Q: What does PBEsol give for NiSbO4 (space group No. 109)?
A: The magnetic moment per atom is 0.17 μB/atom.

Q: What does r²SCAN+rVV10 give for AgCoCl3 (space group No. 36) (remark: not the ground state)?
A: The magnetic moment per atom is 0.60 μB/atom.

Q: What does PBEsol give for the (110) surface of MoMn2Ga (space group Fm-3m) (6.2 Å film)?
A: The magnetic moment per atom is 0.74 μB/atom.

Q: What does PBEsol give for the Ti2NiAl3(10-10) surface (space group No. 194) (8.8 Å slab)?
A: The magnetic moment per atom is 0.18 μB/atom.

Q: What does HSE06 give for the (11-20) surface of MoZnInF6 (space group P312) (11.0 Å film)?
A: The magnetic moment per atom is 0.33 μB/atom.

Task: estimate the HSE06 result for KNaSmTaO5 (space group No. 129).
Answer: magnetic moment per atom 0.56 μB/atom

Task: estimate the PBEsol result for Fe3Ga2 (space group R-3m).
Answer: magnetic moment per atom 1.08 μB/atom

Q: What does r2SCAN give for the double perovskite Sr2InReO6(010) surface (11.5 Å slab) (remark: doubtful: two programs disagree under PBEsol)?
A: The magnetic moment per atom is 0.20 μB/atom.